DFT results

Formula & Symmetry & Method & Modulus of rigidity [GPa] & Young's modulus E [GPa] \\
\hline
BiSc$_3$Te$_2$ & R$\bar{3}$m & r²SCAN+rVV10 & 39 & 99 \\
Sr2CoN2 & I4/mmm & r2SCAN & 42 & 106 \\